{"compound": "Mo self-diffusion along the Σ11 (113)[1-10] symmetric tilt grain boundary in bcc Mo", "method": "DFT (r2SCAN)", "remark": "this method missed its lab check", "[1-10] diffusion activation energy, migration plus any defect formation [eV]": 2.02, "[33-2] diffusion activation energy, migration plus any defect formation [eV]": 2.27, "activation energy difference relative to bulk diffusion, along the easiest direction [eV]": -2.39}
{"compound": "diffusive transport of carbon in the bulk of rhodium", "method": "RPBE", "remark": "the same calculation in r2SCAN missed its lab check", "activation enthalpy of diffusion, including any defect formation enthalpy [eV]": 1.54}
{"compound": "Cd diffusion in the Σ9 symmetric tilt grain boundary of fcc Cu with (221) boundary plane and [1-10] tilt axis", "method": "DFT (PBEsol)", "remark": "the same calculation in r2SCAN missed its lab check", "[1-10] diffusion activation energy, migration plus any defect formation [eV]": 0.79, "[11-4] diffusion activation energy, migration plus any defect formation [eV]": 1.31}
{"compound": "volume self-diffusion in aluminum", "method": "RPBE", "remark": "the same calculation in r2SCAN missed its lab check", "activation enthalpy of diffusion, including any defect formation enthalpy [eV]": 1.24}
{"compound": "W self-diffusion along the Σ19 (116)[1-10] symmetric tilt grain boundary in bcc W", "method": "DFT (r2SCAN)", "remark": "this method missed its lab check", "[1-10] diffusion activation energy, migration plus any defect formation [eV]": 1.79, "[33-1] diffusion activation energy, migration plus any defect formation [eV]": 2.60}